DFT results

compound & symmetry & theory & bulk modulus [GPa] \\
\hline
Co₂Fe₃Pt & No. 164 & EAM (force field) & 229 \\